First-principles data

According to r2SCAN, an O atom (bonded to 2 In and 1 Ga; to 3 In and 1 Ga without the defect; 2.21 Å from the defect) at interstitial H (charge +1; as a hydroxyl; nearest metals In at 2.6 Å, In at 2.7 Å, In at 2.7 Å, In at 3.0 Å and Ga at 3.0 Å) in a-InGaO (In:Ga = 1:1) (remark: not checked against measurements; a learned potential made the glass; includes a lasting rearrangement of the glass; without the cell's charged background, about 0.2 eV higher per unit of positive charge; with the core hole its sign may differ) has an O 1s XPS binding energy shift (initial-state approximation) referenced to the mean of all O sites in the defect-free film of 0.08 eV and an initial-state O 1s core-level binding energy shift relative to the same atom in the defect-free structure of 0.10 eV.
According to r2SCAN, an O atom (bonded to 1 In, 1 Ga and 1 Zn; 3.13 Å from the defect) at an O vacancy holding two H (charge +2; as one H on metal and a hydroxyl; the missing O was bonded to 2 In and 2 Zn; nearest metals Zn at 1.9 Å, Zn at 2.0 Å, In at 2.3 Å, In at 2.7 Å and Ga at 3.5 Å) in low-density amorphous structure of InGaZnO4 at 5.24 grams per cubic centimetre (remark: not checked against measurements; a learned potential made the glass; without the cell's charged background, about 0.2 eV higher per unit of positive charge; with the core hole its sign may differ) has an O 1s XPS binding energy shift (initial-state approximation) referenced to the mean of all O sites in the defect-free film of 0.17 eV and an initial-state O 1s core-level binding energy shift relative to the same atom in the defect-free structure of 0.07 eV.
According to r2SCAN, an O atom (bonded to 2 In and 1 Ga; 3.68 Å from the defect) at interstitial H (charge +1; as a hydroxyl; nearest metals Ga at 2.4 Å, Ga at 2.6 Å, In at 2.6 Å, Ga at 2.8 Å and Ga at 2.9 Å) in amorphous In-Ga-Zn-O (In:Ga:Zn = 1:4:1) (remark: not checked against measurements; a learned potential made the glass; includes a lasting rearrangement of the glass; without the cell's charged background, about 0.2 eV higher per unit of positive charge; with the core hole its sign may differ) has an O 1s XPS binding energy shift (initial-state approximation) referenced to the mean of all O sites in the defect-free film of -0.47 eV and an initial-state O 1s core-level binding energy shift relative to the same atom in the defect-free structure of -0.42 eV.
At the r2SCAN level, an O atom (bonded to 3 In; 2.90 Å from the defect) at interstitial H (charge -1; as H on metal; nearest metals In at 1.7 Å, Ga at 2.9 Å, In at 3.0 Å, In at 3.4 Å and In at 3.4 Å) in amorphous In-Ga-Zn-O (In:Ga:Zn = 3:1:2) (remark: not checked against measurements; a learned potential made the glass; usually not the lowest form at this charge; without the cell's charged background, about 0.2 eV higher per unit of positive charge; with the core hole its sign may differ) shows an O 1s XPS binding energy shift (initial-state approximation) referenced to the mean of all O sites in the defect-free film of -0.01 eV and an initial-state O 1s core-level binding energy shift relative to the same atom in the defect-free structure of 0.07 eV.
At the r2SCAN level, an O atom (bonded to 1 In, 1 Ga and 1 Zn; to 1 In, 2 Ga and 1 Zn without the defect; 3.87 Å from the defect) at an O vacancy (charge +2; the missing O was bonded to 1 In, 1 Ga and 1 Zn; nearest metals In at 2.2 Å, Ga at 2.5 Å, Zn at 2.7 Å, Zn at 3.0 Å and Ga at 3.8 Å) in amorphous In-Ga-Zn-O (In:Ga:Zn = 1:3:2) (remark: not checked against measurements; a learned potential made the glass; includes a lasting rearrangement of the glass; without the cell's charged background, about 0.2 eV higher per unit of positive charge; with the core hole its sign may differ) shows an O 1s XPS binding energy shift (initial-state approximation) referenced to the mean of all O sites in the defect-free film of -0.38 eV and an initial-state O 1s core-level binding energy shift relative to the same atom in the defect-free structure of -0.43 eV.
According to r2SCAN, an O atom (bonded to 2 In and 2 Zn; 3.04 Å from the defect) at interstitial H (charge +1; as a hydroxyl; nearest metals In at 2.6 Å, In at 2.7 Å, Zn at 2.9 Å, In at 3.2 Å and In at 3.3 Å) in amorphous In-Ga-Zn-O (In:Ga:Zn = 4:2:3) (remark: not checked against measurements; a learned potential made the glass; without the cell's charged background, about 0.2 eV higher per unit of positive charge; with the core hole its sign may differ) has an O 1s XPS binding energy shift (initial-state approximation) referenced to the mean of all O sites in the defect-free film of 0.50 eV and an initial-state O 1s core-level binding energy shift relative to the same atom in the defect-free structure of 0.35 eV.
According to r2SCAN, an O atom (bonded to 2 In and 1 Ga; 2.55 Å from the defect) at interstitial H (charge -1; as H on metal; nearest metals Ga at 1.5 Å, Ga at 2.1 Å, In at 2.8 Å, Ga at 2.8 Å and In at 2.9 Å) in a-InGaO (In:Ga = 1:2) (remark: not checked against measurements; a learned potential made the glass; usually not the lowest form at this charge; without the cell's charged background, about 0.2 eV higher per unit of positive charge; with the core hole its sign may differ) has an O 1s XPS binding energy shift (initial-state approximation) referenced to the mean of all O sites in the defect-free film of -0.34 eV and an initial-state O 1s core-level binding energy shift relative to the same atom in the defect-free structure of -0.32 eV.
At the r2SCAN level, an O atom (neighbours Zn at 1.95 Å (which has 5 O), Zn at 1.96 Å (4 O), Zn at 1.97 Å (5 O), Zn at 1.97 Å (4 O)) in a-InZnO (In:Zn = 1:3) (quenched structure 2, no defects) (remark: not checked against measurements; a learned potential made the glass) shows an O 1s XPS binding energy shift (initial-state approximation) referenced to the mean of all O sites in the defect-free film of -0.01 eV.
According to r2SCAN, an O atom (bonded to 2 Ga and 1 Zn; 3.76 Å from the defect) at interstitial H (charge +1; as a hydroxyl; nearest metals Ga at 2.3 Å, Zn at 2.5 Å, Zn at 2.9 Å, In at 3.0 Å and In at 3.1 Å) in amorphous In-Ga-Zn-O (In:Ga:Zn = 2:2:1) (remark: not checked against measurements; a learned potential made the glass; without the cell's charged background, about 0.2 eV higher per unit of positive charge; with the core hole its sign may differ) has an O 1s XPS binding energy shift (initial-state approximation) referenced to the mean of all O sites in the defect-free film of -0.16 eV and an initial-state O 1s core-level binding energy shift relative to the same atom in the defect-free structure of -0.02 eV.
At the r2SCAN level, an O atom (bonded to 4 Zn; 2.08 Å from the defect) at interstitial H (charge +1; as a hydroxyl; nearest metals Zn at 2.3 Å, Zn at 2.4 Å, Zn at 2.5 Å, Zn at 2.6 Å and In at 2.7 Å) in amorphous In-Ga-Zn-O (In:Ga:Zn = 1:1:4) (remark: not checked against measurements; a learned potential made the glass; without the cell's charged background, about 0.2 eV higher per unit of positive charge; with the core hole its sign may differ) shows an O 1s XPS binding energy shift (initial-state approximation) referenced to the mean of all O sites in the defect-free film of -0.47 eV and an initial-state O 1s core-level binding energy shift relative to the same atom in the defect-free structure of 0.11 eV.
According to r2SCAN, an O atom (bonded to 3 In and 1 Zn; 3.48 Å from the defect) at interstitial H (charge +1; as a hydroxyl; nearest metals Zn at 2.2 Å, Zn at 2.4 Å, Zn at 2.5 Å, In at 2.6 Å and In at 2.7 Å) in a-InZnO (In:Zn = 1:1) (remark: not checked against measurements; a learned potential made the glass; includes a lasting rearrangement of the glass; without the cell's charged background, about 0.2 eV higher per unit of positive charge; with the core hole its sign may differ) has an O 1s XPS binding energy shift (initial-state approximation) referenced to the mean of all O sites in the defect-free film of -0.19 eV and an initial-state O 1s core-level binding energy shift relative to the same atom in the defect-free structure of 0.08 eV.
At the r2SCAN level, an O atom (bonded to 4 In; 4.00 Å from the defect) at an O vacancy (charge 0; the missing O was bonded to 3 In; nearest metals In at 1.9 Å, In at 2.5 Å, In at 2.5 Å, In at 3.1 Å and In at 3.3 Å) in amorphous In-Zn oxide (In:Zn = 5:1) (remark: not checked against measurements; a learned potential made the glass; it may ionize in a larger cell; with the core hole its sign may differ) shows an O 1s XPS binding energy shift (initial-state approximation) referenced to the mean of all O sites in the defect-free film of 0.70 eV and an initial-state O 1s core-level binding energy shift relative to the same atom in the defect-free structure of 0.06 eV.
According to r2SCAN, an O atom (bonded to 3 In; 3.15 Å from the defect) at an O vacancy holding two H (charge +2; as one H on metal and a hydroxyl; the missing O was bonded to 4 In; nearest metals In at 2.0 Å, In at 2.3 Å, In at 2.4 Å, In at 3.0 Å and In at 3.7 Å) in am-In2O3 (remark: not checked against measurements; a learned potential made the glass; without the cell's charged background, about 0.2 eV higher per unit of positive charge; with the core hole its sign may differ) has an O 1s XPS binding energy shift (initial-state approximation) referenced to the mean of all O sites in the defect-free film of -0.13 eV and an initial-state O 1s core-level binding energy shift relative to the same atom in the defect-free structure of 0.09 eV.
At the r2SCAN level, an O atom (bonded to 3 Ga; 2.84 Å from the defect) at interstitial H (charge -1; as H on metal; nearest metals Ga at 1.6 Å, Ga at 2.4 Å, Ga at 2.6 Å, Ga at 2.9 Å and Ga at 2.9 Å) in am-Ga2O3 (remark: not checked against measurements; a learned potential made the glass; the structure isn't a minimum in HSE06; usually not the lowest form at this charge; without the cell's charged background, about 0.2 eV higher per unit of positive charge; with the core hole its sign may differ) shows an O 1s XPS binding energy shift (initial-state approximation) referenced to the mean of all O sites in the defect-free film of -0.40 eV and an initial-state O 1s core-level binding energy shift relative to the same atom in the defect-free structure of -0.08 eV.
At the r2SCAN level, an O atom (bonded to 2 In and 2 Zn; 3.13 Å from the defect) at an O vacancy holding one H (charge -1; as H on metal; the missing O was bonded to 1 Ga and 2 Zn; nearest metals Zn at 2.0 Å, Zn at 2.0 Å, Ga at 2.1 Å, In at 2.6 Å and Ga at 3.3 Å) in amorphous In-Ga-Zn oxide (In:Ga:Zn = 5:1:3) (remark: not checked against measurements; a learned potential made the glass; metals trap two of the electrons, and in HSE06 such forms are almost never as stable as charge +1; without the cell's charged background, about 0.2 eV higher per unit of positive charge; with the core hole its sign may differ) shows an O 1s XPS binding energy shift (initial-state approximation) referenced to the mean of all O sites in the defect-free film of 0.26 eV and an initial-state O 1s core-level binding energy shift relative to the same atom in the defect-free structure of -0.01 eV.
According to r2SCAN, an O atom (bonded to 1 In, 2 Ga and 1 Zn; 3.95 Å from the defect) at interstitial H (charge -1; as H on metal; nearest metals Ga at 1.6 Å, In at 2.1 Å, Ga at 2.9 Å, Ga at 3.3 Å and Ga at 3.7 Å) in amorphous In-Ga-Zn oxide (In:Ga:Zn = 2:1:1) (remark: not checked against measurements; a learned potential made the glass; usually not the lowest form at this charge; includes a lasting rearrangement of the glass; without the cell's charged background, about 0.2 eV higher per unit of positive charge; with the core hole its sign may differ) has an O 1s XPS binding energy shift (initial-state approximation) referenced to the mean of all O sites in the defect-free film of 0.22 eV and an initial-state O 1s core-level binding energy shift relative to the same atom in the defect-free structure of -0.06 eV.
At the r2SCAN level, an O atom (bonded to 1 In and 3 Zn; 3.69 Å from the defect) at an O vacancy holding one H (charge -1; as H on metal; the missing O was bonded to 2 In and 2 Zn; nearest metals In at 1.6 Å, In at 1.9 Å, In at 2.5 Å, Zn at 2.5 Å and Zn at 2.8 Å) in amorphous In-Ga-Zn-O (In:Ga:Zn = 5:1:6) (remark: not checked against measurements; a learned potential made the glass; it may ionize in a larger cell; metals trap two of the electrons, and in HSE06 such forms are almost never as stable as charge +1; includes a lasting rearrangement of the glass; without the cell's charged background, about 0.2 eV higher per unit of positive charge; with the core hole its sign may differ) shows an O 1s XPS binding energy shift (initial-state approximation) referenced to the mean of all O sites in the defect-free film of -0.08 eV and an initial-state O 1s core-level binding energy shift relative to the same atom in the defect-free structure of -0.08 eV.
At the r2SCAN level, an O atom (bonded to 1 In, 1 Ga and 1 Zn; 2.55 Å from the defect) at an O vacancy holding one H (charge -1; as H on metal; the missing O was bonded to 3 Ga; nearest metals In at 1.6 Å, Zn at 1.7 Å, In at 2.6 Å, Ga at 2.7 Å and Zn at 3.9 Å) in amorphous In-Ga-Zn-O (In:Ga:Zn = 1:2:1) (remark: not checked against measurements; a learned potential made the glass; metals trap two of the electrons, and in HSE06 such forms are almost never as stable as charge +1; without the cell's charged background, about 0.2 eV higher per unit of positive charge; with the core hole its sign may differ) shows an O 1s XPS binding energy shift (initial-state approximation) referenced to the mean of all O sites in the defect-free film of -0.12 eV and an initial-state O 1s core-level binding energy shift relative to the same atom in the defect-free structure of 0.03 eV.
According to r2SCAN, an O atom (bonded to 1 Ga and 2 Zn; 1.58 Å from the defect) at interstitial H (charge -1; as a hydroxyl; nearest metals Zn at 2.4 Å, Ga at 2.4 Å, Zn at 2.4 Å, Zn at 2.7 Å and Zn at 2.7 Å) in a-GaZnO (Ga:Zn = 1:2) (remark: not checked against measurements; a learned potential made the glass; metals trap two of the electrons, and in HSE06 such forms are almost never as stable as charge +1; without the cell's charged background, about 0.2 eV higher per unit of positive charge; with the core hole its sign may differ) has an O 1s XPS binding energy shift (initial-state approximation) referenced to the mean of all O sites in the defect-free film of -0.32 eV and an initial-state O 1s core-level binding energy shift relative to the same atom in the defect-free structure of -0.14 eV.
According to r2SCAN, an O atom (bonded to 3 Ga; 2.99 Å from the defect) at an O vacancy holding one H (charge +1; as H on metal; the missing O was bonded to 3 Ga; nearest metals Ga at 1.8 Å, Ga at 2.0 Å, Ga at 2.0 Å, Zn at 3.2 Å and Ga at 3.4 Å) in a-GaZnO (Ga:Zn = 5:1) (remark: not checked against measurements; a learned potential made the glass; includes a lasting rearrangement of the glass; without the cell's charged background, about 0.2 eV higher per unit of positive charge; with the core hole its sign may differ) has an O 1s XPS binding energy shift (initial-state approximation) referenced to the mean of all O sites in the defect-free film of 0.05 eV and an initial-state O 1s core-level binding energy shift relative to the same atom in the defect-free structure of 0.00 eV.
According to r2SCAN, an O atom (bonded to 1 In, 2 Ga and 1 Zn; to 1 In and 2 Ga without the defect; 3.02 Å from the defect) at interstitial H (charge -1; as H on metal; nearest metals Zn at 1.7 Å, In at 1.9 Å, Ga at 2.9 Å, Zn at 3.4 Å and Zn at 3.5 Å) in amorphous In-Ga-Zn oxide (In:Ga:Zn = 1:1:2) (remark: not checked against measurements; a learned potential made the glass; usually not the lowest form at this charge; without the cell's charged background, about 0.2 eV higher per unit of positive charge; with the core hole its sign may differ) has an O 1s XPS binding energy shift (initial-state approximation) referenced to the mean of all O sites in the defect-free film of 1.10 eV and an initial-state O 1s core-level binding energy shift relative to the same atom in the defect-free structure of 0.33 eV.
At the r2SCAN level, an O atom (bonded to 3 In and 1 Ga; 3.97 Å from the defect) at interstitial H (charge -1; as a hydroxyl; nearest metals In at 2.4 Å, In at 2.5 Å, In at 2.6 Å, Ga at 2.8 Å and In at 3.1 Å) in a-InGaO (In:Ga = 2:1) (remark: not checked against measurements; a learned potential made the glass; the structure isn't a minimum in HSE06; it may ionize in a larger cell; metals trap two of the electrons, and in HSE06 such forms are almost never as stable as charge +1; without the cell's charged background, about 0.2 eV higher per unit of positive charge; with the core hole its sign may differ) shows an O 1s XPS binding energy shift (initial-state approximation) referenced to the mean of all O sites in the defect-free film of 0.47 eV and an initial-state O 1s core-level binding energy shift relative to the same atom in the defect-free structure of 0.02 eV.
According to r2SCAN, an O atom (bonded to 4 Ga; 2.54 Å from the defect) at interstitial H (charge +1; as a hydroxyl; nearest metals Ga at 2.4 Å, Ga at 2.5 Å, In at 2.5 Å, Ga at 2.8 Å and Ga at 2.9 Å) in a-InGaO (In:Ga = 1:5) (remark: not checked against measurements; a learned potential made the glass; without the cell's charged background, about 0.2 eV higher per unit of positive charge; with the core hole its sign may differ) has an O 1s XPS binding energy shift (initial-state approximation) referenced to the mean of all O sites in the defect-free film of 0.34 eV and an initial-state O 1s core-level binding energy shift relative to the same atom in the defect-free structure of 0.23 eV.